[r²SCAN+SOC] Y5S6 (C2/m), (010) surface, 11.5 Å film: WF = 2.7 eV